Calculations on the reaction cyclo[CCH(O)CHCHCHCH]* → cyclo[CCCH(O)CHCHCH]* + H* on Ru(10-11) with optB88-vdW//rev-vdW-DF2 (remark: the same calculation in rev-vdW-DF2 missed its lab check) yield a reaction barrier measured from the adsorbed reactant of 0.56 eV.

Calculations on Ni_{Hf} in monoclinic HfO2 [P2_1/c] (net spin 2 μB at charge +2 and 1 μB at charge +1) with DD-r²SCAN (remark: the same atoms are lower as another defect) yield a mass-weighted atomic displacement between the relaxed +2 and +1 charge states of 3.14 amu^½ Å and a largest single-atom relaxation between charge states +2 and +1 of 0.13 Å.